Sc$_{2}$InHf$_{2}$N$_{5}$ (No. 12), V$_{N}^{×}$ center (next to 3 Hf and 3 Sc), 30-atom supercell by hybrid DFT (HSE06) → average DOS within approximately ±0.4 eV of the Fermi level 0.222 states/eV per atom
Mg$_{2}$NiCu$_{3}$ (No. 166) by DFT (LDA) → average DOS within approximately ±0.4 eV of the Fermi level 0.392 states/eV per atom
Ba5Mg (C2/m), (100) surface, 20.5 Å film by r²SCAN+D3(BJ) → vacuum work function 2.38 eV
Bi$_{2}$Si$_{3}$O$_{9}$ (No. 176), Sb$_{Bi}$ center, 1 in every 4 substituted by hybrid DFT (HSE06) → unit-cell parameter a 6.882 Å, unit cell dimension c 9.539 Å, average nearest-neighbor distance at the 3-coordinate dopant site 2.007 Å, volume change per atom -0.208 %